Task: estimate the optPBE-vdW result for InMg$_2$ in Immm, No. 71.
Answer: formation enthalpy -0.07 eV/atom

Task: estimate the DFT-PBEsol result for Au$_2$RuAg in I$\bar{4}$m2, No. 119.
Answer: formation enthalpy 0.41 eV/atom

Task: estimate the rSCAN result for Ti$_3$Si in Pm$\bar{3}$m, No. 221 (remark: doubtful: it includes the strain energy of another functional's geometry).
Answer: formation enthalpy -0.45 eV/atom

Q: What does PET-OMAD-S (machine-learned potential) give for MgCd4Se5 in I-4?
A: The formation enthalpy is -0.69 eV/atom.